Simulation summary

Formula & Space group & Method & Result \\
\hline
AgNiSc$_2$ & P4/mmm, tetragonal & vdW-DF-cx & density of states within about 0.2 eV of the Fermi level 0.733 states/eV per atom; mean Fermi velocity 4.834 10⁵ m/s \\
SnCuAu$_2$Te$_4$ & I$\bar{4}$2m, tetragonal & optB88-vdW & density of states within about 0.2 eV of the Fermi level 0.445 states/eV per atom \\
AgZrHfMg & P4mm, tetragonal & DFT-PBEsol & density of states within about 0.2 eV of the Fermi level 0.522 states/eV per atom; mean Fermi velocity 4.230 10⁵ m/s \\
titanium diselenide & P6$_3$mc, hexagonal & r2SCAN+D3(BJ) & density of states within about 0.2 eV of the Fermi level 0.258 states/eV per atom \\